At the LAK on r2SCAN geometries level, a Ga atom (bonded to 4 O; 3.40 Å from the defect) at an O vacancy (charge +2; the missing O was bonded to 1 In, 1 Ga and 1 Zn; nearest metals Ga at 2.2 Å, In at 2.3 Å, Zn at 2.3 Å, Zn at 2.7 Å and Zn at 3.2 Å) in a-InGaZnO₄ obtained at a quenching rate of 3 K ps⁻¹ (remark: such values missed their lab check; a learned potential made the glass; the sign means little, as η is near 1) shows a gallium-71 quadrupolar coupling C_Q of -19.3 MHz.